| crystal | symmetry | method | bulk modulus in the Reuss approximation at room temperature computed with a machine-learned force field [GPa] |
|---|---|---|---|
| osmium monosilicide (OsSi) | P213, #198 | a learned potential, Reuss's bound at 300 K, on a structure that the potential relaxed and DFT didn't | 230.0 |
| MgNi2Sb | Fm-3m, #225 | a learned potential, Reuss's bound at 300 K, on a structure that the potential relaxed and DFT didn't | 115.0 |
| C2F5Fe4Li5V2 | P4/nmm, #129 | a learned potential, Reuss's bound at 300 K, on a structure that the potential relaxed and DFT didn't | 111.3 |
| S5Sc2Sn | C2/m, #12 | a learned potential, Reuss's bound at 300 K, on a structure that the potential relaxed and DFT didn't | 43.9 |
| CrO7SbY2 | Imma, #74 | a learned potential, Reuss's bound at 300 K, on a structure that the potential relaxed and DFT didn't | 192.0 |
| Cd2Cu4Zn | R-3, #148 | a learned potential, Reuss's bound at 300 K, on a structure that the potential relaxed and DFT didn't | 95.8 |
| Mg2O6TaTi | P1, #1 | a learned potential, Reuss's bound at 300 K, on a structure that the potential relaxed and DFT didn't | 161.2 |
| Cs2F6HgPd | Fm-3m, #225 | a learned potential, Reuss's bound at 300 K, on a structure that the potential relaxed and DFT didn't | 69.0 |
| O6PtSbY | P312, #149 | a learned potential, Reuss's bound at 300 K, on a structure that the potential relaxed and DFT didn't | 160.4 |
| Al6MgSb8Si | P-42m, #111 | a learned potential, Reuss's bound at 300 K, on a structure that the potential relaxed and DFT didn't | 55.7 |
| MgCu4Sn | F-43m | a learned potential, Reuss's bound at 300 K, on a structure that the potential relaxed and DFT didn't | 101.3 |
| PPd5Pm | P4/mmm, #123 | a learned potential, Reuss's bound at 300 K, on a structure that the potential relaxed and DFT didn't | 150.1 |
| ErLiPdSn | F-43m, #216 | a learned potential, Reuss's bound at 300 K, on a structure that the potential relaxed and DFT didn't | 90.7 |
| Al6MgSb8Sn | P-42m, #111 | a learned potential, Reuss's bound at 300 K, on a structure that the potential relaxed and DFT didn't | 53.6 |
| Cu3Mg2O6Ta | C2/m, #12 | a learned potential, Reuss's bound at 300 K, on a structure that the potential relaxed and DFT didn't | 118.9 |